r2SCAN predicts that ordered KSn0.5Si0.5 [C2/c] has an energy of formation of -0.22 eV per atom. r2SCAN+rVV10 gives Ag3 Cl1 Se1 [R3] an energy of formation of -0.30 eV per atom. r2SCAN gives PdCuZn2 [Fm-3m] an energy of formation of -0.33 eV per atom. r2SCAN+rVV10 predicts that LiAgBa2O4 [P4/mmm] has an energy of formation of -1.96 eV per atom. PBE gives NaLa(CO3)2 [Pmc21] an energy of formation of -2.15 eV per atom. r2SCAN+rVV10 gives Cd1 Cu2 O4 [Fd-3m] an energy of formation of -0.83 eV per atom. r2SCAN+rVV10 gives Mn2 P2 Sr1 [I4/mmm] an energy of formation of -1.00 eV per atom. PBE predicts that Ga6 Pd7 U4 [Im-3m] has an energy of formation of -0.36 eV per atom. r2SCAN gives Nb1 Tc1 Ti1 [Pnma] an energy of formation of -0.37 eV per atom. r2SCAN+rVV10 predicts that CuScP2Se6 [P-31c] has an energy of formation of -0.59 eV per atom. HSEsol predicts that P1 Sr1 [P-62m] has an energy of formation of -1.18 eV per atom. HSE06 predicts that Cd1 O6 Sr2 U1 [P21/c] has an energy of formation of -2.84 eV per atom.